Simulation summary

β-Si3N4, yttrium at the silicon position, charge -2, spin 1/2, about Cs symmetry, nucleus: N with 2 Si at 1.62 to 1.65 Å and 1 Y at 2.11 Å, 2.11 Å from the atom with the most spin, mean of 2 alike / DD-PBE0 on HSE06 geometries (remark: this charge is never the stable one; the sign means little, as η is near 1) / ¹⁴N nuclear quadrupole coupling constant: -1.57 MHz